Computed values

LiAg3TiSe4 (lithium silver titanium selenide) (P-43m, No. 215) by r²SCAN+rVV10 → mean Li Bader volume 4.8 Å^3, mean Ag Bader volume 22.8 Å^3, mean Ti Bader volume 10.8 Å^3, mean Se Bader volume 35.1 Å^3
K3Co2Cl8 (potassium cobalt chloride) (P-1, No. 2) by r²SCAN+U+rVV10 → formation energy from the elements -1.49 eV atom⁻¹
TiMnAu6 intermetallic (C2/m, No. 12) by r2SCAN → magnetic moment 0.58 μB/atom
Rb2Np2SnSe6 (rubidium neptunium tin selenide) (C2/m, No. 12) by r²SCAN+rVV10 → atomic volume 33.6 Å3/atom